First-principles data

## monoclinic HfO$_2$, Si-C pair ($\mathrm{Si_{Hf}}$–$\mathrm{C_{O}}$), O site with Hf coordination number 3 and average bond distance 2.08 Å, supercell moment 1 μB for charge +3, 0 μB for charge +2
HSE06 results
remark: it has rearranged away from the named sites; the host also self-traps holes; such values missed their lab check
spectral width of the emission at T = 0 K (h⁺ capture, initial q = +2): 0.61 eV

## 4H-SiC, Cl-As pair ($\mathrm{Cl_{C}}$–$\mathrm{As_{Si}}$), on the hexagonal C and hexagonal Si sites, net moment 0 μB at charge 0 and 1 μB at charge -1
HSE06 results
remark: depends on the cell's size; such values missed their lab check
spectral width of the emission at T = 0 K (h⁺ capture, initial q = -1): 0.42 eV

## w-AlN, vacancy-Hf pair ($\mathrm{V_{N}}$–$\mathrm{Hf_{Al}}$), total magnetization (μB): 1 for q = +1, 2 for q = 0
r²SCAN results
remark: such values missed their lab check
emission FWHM at 0 K for electron capture in charge state +1: 0.50 eV
spectral width of the emission at T = 0 K (h⁺ capture, initial q = 0): 0.47 eV

## beta-Si$_3$N$_4$, vacancy-B pair ($\mathrm{V_{N}}$–$\mathrm{B_{Si}}$), N site with Si coordination number 3 and average bond distance 1.73 Å, supercell moment 0 μB for charge +2, 1 μB for charge +1
r²SCAN results
remark: one charge is never the lowest (negative U); such values missed their lab check
emission FWHM at 0 K for electron capture in charge state +2: 0.62 eV

## alpha-Al2O3 (R-3c), Ge on Al's site next to a vacancy of O, net spin 0 μB at charge +3 and 1 μB at charge +2, in a metastable form at charge +2
HSE06 results
remark: one charge is never the lowest (negative U); the pair isn't bound at some charges; such values missed their lab check
emission FWHM at 0 K for electron capture in charge state +3: 0.73 eV
spectral width of the emission at T = 0 K (h⁺ capture, initial q = +2): 0.74 eV

## beta-Ga$_2$O$_3$, Ca dopant on a Ga site ($\mathrm{Ca_{Ga}}$), 6-fold O-coordinated Ga site, mean distance 2.00 Å, total magnetic moment 2 μB for q = +1 and 1 μB for q = 0, metastable configuration for q = 0
HISS results
remark: such values missed their lab check
emission FWHM at 0 K for electron capture in charge state +1: 0.59 eV

## wurtzite GaN, S-Li pair ($\mathrm{S_{N}}$–$\mathrm{Li_{Ga}}$), total magnetization (μB): 1 for q = 0, 0 for q = -1
HISS results
remark: such values missed their lab check
emission FWHM at 0 K for electron capture in charge state 0: 0.48 eV

## diamond cubic Si (Fd-3m), Al on Si's site next to Se on Si's site, net spin 0 μB at charge +1 and 1 μB at charge 0
DD-r²SCAN results
remark: such values missed their lab check
emission FWHM at 0 K for electron capture in charge state +1: 0.07 eV
spectral width of the emission at T = 0 K (h⁺ capture, initial q = 0): 0.08 eV

## cubic GaAs, H-N pair ($\mathrm{H_{i}}$–$\mathrm{N_{As}}$), total magnetization (μB): 0 for q = +1, 1 for q = 0
HSE06 results
remark: such values missed their lab check
spectral width of the emission at T = 0 K (h⁺ capture, initial q = 0): 0.19 eV

## HfZrO$_4$ (Pc, #7), H-W pair ($\mathrm{H_{i}}$–$\mathrm{W_{Hf}}$), total magnetization (μB): 0 for q = +3, 1 for q = +2
HISS results
remark: the pair isn't bound at some charges; such values missed their lab check
emission FWHM at 0 K for electron capture in charge state +3: 0.55 eV